First-principles data

LAK ΔSCF on r2SCAN geometries run on amorphous InGaZnO4 (a-InGaZnO4), Zn atom (neighbours O at 1.91, 1.98, 2.08 and 2.24 Å; H at 1.79 Å; nearest metal In at 3.08 Å; 1.79 Å from the defect) at interstitial H (charge -1; as H on metal; nearest metals Zn at 1.8 Å, In at 2.0 Å, Ga at 2.8 Å, Ga at 3.1 Å and In at 3.2 Å) (remark: not checked against measurements; a learned potential made the glass; usually not the lowest form at this charge; without the cell's charged background, about 0.2 eV higher per unit of positive charge) finished: core-level Zn 2p binding-energy shift (relative to its element's mean in the defect-free film) = -0.31 eV
rev-vdW-DF2 run on reaction Rh(acac)(cod)* → Rh(cod)* + acac* on Rh(211), acac: acetylacetonate, cod: 1,5-cyclooctadiene (remark: DFT didn't follow the whole path) finished: Rh-O distance in the transition state (breaking bond) = 2.17 Å, magnitude of the transition state's imaginary frequency (rigid slab) = 39 cm-1, net Bader charge on the adsorbate in the transition state = -0.13 e, zero-point correction to the forward barrier = -0.03 eV
r2SCAN+rVV10//rev-vdW-DF2 run on CH3I adsorbed on the Al/Sc-terminated Al3Sc(111) surface (remark: the same calculation in rev-vdW-DF2 missed its lab check) finished: adsorption energy (negative if bound) = -0.78 eV, formation energy (against CH4(g), HI(g) and H2(g)) = -0.05 eV
transition-state theory on rev-vdW-DF2//r2SCAN+rVV10 run on amorphous SiO2 with 4.1 OH/nm², reaction O-H* + RuCp2 → O-Ru(C5H5)* + CpH (RuCp2 = bis(cyclopentadienyl)ruthenium) at a full inhibitor layer of butylphosphonic acid (bound by BuPO3H2 + OH* → PC4H10O3* + H2O; 3.4 per nm²), 1.45 nm² cell, gas at 10 Pa (remark: not checked against measurements; a structure isn't fully relaxed; from a constrained structure, not a true saddle; one patch of a glass that a learned potential made; the final products' energy is unknown; the slab has a lower form; with estimated vibrations) finished: log10 of the net rate per site in s⁻¹, ignoring competing reactions (150 °C) = -74.6, log10 of the net rate per site in s⁻¹, ignoring competing reactions (250 °C) = -60.5, log10 of the net rate per site in s⁻¹, ignoring competing reactions (350 °C) = -50.9